Computed values

We ran r2SCAN meta-GGA on scheelite-type zirconium germanate and found that its net magnetization is 0.00 Bohr magnetons per atom.
We ran r2SCAN meta-GGA on MnIrB in Pnma, no. 62 and found that its theoretical band-gap energy is 0.00 eV.
We ran r2SCAN+rVV10 on CuWF8 in P-1, no. 2 and found that its maximum atomic magnetic moment μ_max is 0.73 μB, its spontaneous magnetization is 0.00 T and its energetic preference for ferromagnetism over the lowest-lying alternative ordering is -43 meV per magnetic atom.
When Ti2FeCoSi in C2/m is calculated with r2SCAN meta-GGA, the volume per atom is 13.0 Å3/atom.
When Hf2GeN4 in Imma, no. 74 is calculated with r2SCAN meta-GGA, the net magnetization is 0.00 Bohr magnetons per atom.
We ran r2SCAN+D4 on a W3Te2S12(001) slab in P1, no. 1 and found that its E_surf is 0.11 J m-2.
We ran r2SCAN+U on V3Si2O5(OH)4 in P31m, no. 157 and found that its shear modulus of elasticity is 28 GPa and its elastic modulus (E) is 73 GPa.
When ScSi2O6 in I4/mcm, no. 140 is calculated with r2SCAN meta-GGA, the ΔHf is -2.78 eV per atom.
We ran r2SCAN meta-GGA on VNiP8 in P-31c, no. 163 and found that its maximum atomic magnetic moment μ_max is 1.16 μB, its spontaneous magnetization is 0.08 T, its absolute spin polarisation at the Fermi level is 50 % and its energetic preference for ferromagnetism over the lowest-lying alternative ordering is 35 meV per magnetic atom.
When CNCl (cyanogen chloride) in Pmmn, no. 59 is calculated with HSE06+D3, the ΔHf is 0.35 eV per atom.
When YBC in Cmcm, no. 63 is calculated with r2SCAN meta-GGA, the ΔHf is -0.55 eV per atom.
We ran r2SCAN meta-GGA on Ba2GaSe3 in C2/c, no. 15 and found that its calculated density is 4.89 g/cm^3, its energy above the convex hull of competing phases is 38 meV per atom and its cohesion energy is 4.20 eV per atom.
We ran r2SCAN+U on FeSbO4 in I41md and found that its theoretical smallest direct band-gap energy Eg,dir is 2.01 eV.
When K13Fe17O32 in I-4, no. 82 is calculated with r2SCAN+U, the shear modulus of elasticity is 23 GPa and the elastic modulus (E) is 61 GPa.
When C14H6N6Se in P-1 is calculated with G₀W₀@r2SCAN, the theoretical difference between the direct and fundamental G0W0 band gaps without excitonic effects is 0.02 eV.
When BiV3O6 in Pna21, no. 33 is calculated with r2SCAN+U+rVV10, the theoretical band-gap energy is 1.00 eV.
When BaGdO in I4/mmm, no. 139 is calculated with r2SCAN meta-GGA, the volume per atom is 35.8 Å3/atom.
When SrTa3Au in Pmma, no. 51 is calculated with r2SCAN meta-GGA, the volume per atom is 23.0 Å3/atom.
We ran r2SCAN+rVV10 on Al2TeS5 in P1 and found that its theoretical band-gap energy is 1.58 eV.
When MnCo2CuInSi in P3m1, no. 156 is calculated with r2SCAN meta-GGA, the ΔHf is -0.30 eV per atom.
We ran r2SCAN meta-GGA on Zn3MoO6 in P31m, no. 157 and found that its volume per atom is 14.8 Å3/atom.
When rock-salt CoO in Fm-3m is calculated with r2SCAN+U, the spontaneous magnetization is 0.00 T and the energetic preference for ferromagnetism over the lowest-lying alternative ordering is -69 meV per magnetic atom.
When Y2CoNi9 in Imm2 is calculated with r2SCAN meta-GGA, the maximum atomic magnetic moment μ_max is 1.81 μB, the spontaneous magnetization is 0.37 T, the absolute spin polarisation at the Fermi level is 56 % and the energetic preference for ferromagnetism over the lowest-lying alternative ordering is 24.1 meV per magnetic atom.
When NiAl2O5 in P21/m is calculated with r2SCAN+U, the calculated density is 4.08 g/cm^3 and the energy above the convex hull of competing phases is 92 meV per atom.